First-principles data

* cubic perovskite SrTaO3 (space group Pm-3m): PBEsol, harmonic lowest non-acoustic phonon frequency at Γ using the PBEsol functional (negative values denote imaginary modes) 84 cm⁻¹, PBEsol wavenumber of the highest mode at q = 0 with no LO-TO correction 639 cm⁻¹, minimum phonon wavenumber over wave vectors that double the unit cell (DFT-PBEsol, negative when imaginary) -83 cm⁻¹, largest imaginary phonon frequency from PBEsol (shown as negative, 0 if none) -83 cm⁻¹, highest phonon frequency calculated with PBEsol 795 cm⁻¹
* tristrontium tungstate (space group P2₁/c): PBEsol, harmonic lowest non-acoustic phonon frequency at Γ using the PBEsol functional (negative values denote imaginary modes) 67 cm⁻¹, PBEsol wavenumber of the highest mode at q = 0 with no LO-TO correction 784 cm⁻¹, minimum phonon wavenumber over wave vectors that double the unit cell (DFT-PBEsol, negative when imaginary) -12 cm⁻¹, highest phonon frequency calculated with PBEsol 785 cm⁻¹
* Sc₃ZnO (space group Pm3̄m): PBEsol, harmonic lowest non-acoustic phonon frequency at Γ using the PBEsol functional (negative values denote imaginary modes) 143 cm⁻¹, PBEsol wavenumber of the highest mode at q = 0 with no LO-TO correction 516 cm⁻¹, minimum phonon wavenumber over wave vectors that double the unit cell (DFT-PBEsol, negative when imaginary) 18 cm⁻¹, largest imaginary phonon frequency from PBEsol (shown as negative, 0 if none) 0 cm⁻¹, highest phonon frequency calculated with PBEsol 516 cm⁻¹, average phonon frequency (PBEsol) 243 cm⁻¹
* BaCaBi₃ (space group Pnna): PBEsol, harmonic lowest non-acoustic phonon frequency at Γ using the PBEsol functional (negative values denote imaginary modes) 20 cm⁻¹, PBEsol wavenumber of the highest mode at q = 0 with no LO-TO correction 179 cm⁻¹, minimum phonon wavenumber over wave vectors that double the unit cell (DFT-PBEsol, negative when imaginary) 17 cm⁻¹, largest imaginary phonon frequency from PBEsol (shown as negative, 0 if none) 0 cm⁻¹, highest phonon frequency calculated with PBEsol 179 cm⁻¹, average phonon frequency (PBEsol) 79 cm⁻¹
* Ni₂₅Si₉ (space group P3̄): PBEsol, harmonic lowest non-acoustic phonon frequency at Γ using the PBEsol functional (negative values denote imaginary modes) -47 cm⁻¹, PBEsol wavenumber of the highest mode at q = 0 with no LO-TO correction 427 cm⁻¹, minimum phonon wavenumber over wave vectors that double the unit cell (DFT-PBEsol, negative when imaginary) -34 cm⁻¹, largest imaginary phonon frequency from PBEsol (shown as negative, 0 if none) -47 cm⁻¹, highest phonon frequency calculated with PBEsol 427 cm⁻¹